{"formula": "rhombohedral CaSrBr4(11-20) surface", "sg": "R-3m, rhombohedral", "case": "7.8 Å slab", "xc": "GGA-PBE", "electron affinity [eV]": 2.20}
{"formula": "monoclinic TeCrO6", "sg": "Pm, monoclinic", "case": "atomically thin sheet, 2-layer slab", "xc": "PBE+D3(BJ)", "remark": "doubtful", "electron affinity [eV]": 6.82}
{"formula": "tetragonal ZnCa2N2(110) surface", "sg": "I4/mmm, tetragonal", "case": "10.0 Å slab", "xc": "GGA-PBEsol", "electron affinity [eV]": 2.64}
{"formula": "rhombohedral SnSiGe2(11-20) surface", "sg": "R3m, rhombohedral", "case": "film thickness: 4.1 Å, termination: H", "xc": "GGA-PBE", "electron affinity [eV]": 3.10}
{"formula": "wurtzite cadmium oxide(10-10) surface", "case": "9.4 Å slab", "xc": "GGA-PBEsol", "electron affinity [eV]": 5.34}
{"formula": "orthorhombic GeSc2SeTe3(100) surface", "sg": "Imm2, orthorhombic", "case": "11.4 Å slab", "xc": "GGA-PBEsol", "electron affinity [eV]": 4.35}
{"formula": "wurtzite ZnO", "sg": "P63mc", "case": "(10-10) surface, 11.4 Å film", "measured": "electron affinity 4.6 eV (single crystal, (10-10) face, sputtered and annealed, extrapolated to time zero after annealing, ARUPS)", "xc": "GGA-PBEsol", "electron affinity [eV]": 5.04}
{"formula": "trigonal CuLiClBr(11-20) surface", "sg": "P3m1, trigonal", "case": "3.9 Å slab", "xc": "WC", "electron affinity [eV]": 2.04}
{"formula": "cubic carbon(110) surface", "sg": "Fd-3m, cubic", "case": "film thickness: 18.9 Å, termination: H", "xc": "HSE06@PBE", "electron affinity [eV]": 0.81}
{"formula": "monoclinic ZrHf3S8", "sg": "P2/m, monoclinic", "case": "atomically thin sheet, 2-layer slab", "xc": "rev-vdW-DF2", "electron affinity [eV]": 5.45}
{"formula": "monoclinic NaSb(001) surface", "sg": "P21/c, monoclinic", "case": "5.6 Å slab", "xc": "GGA-PBE", "electron affinity [eV]": 2.46}
{"formula": "monoclinic HfSSe", "sg": "C2/m, monoclinic", "case": "atomically thin sheet, 1 ML", "xc": "optB88-vdW", "remark": "doubtful: the k-points may have missed a band edge, or a crossing of bands", "electron affinity [eV]": 5.22}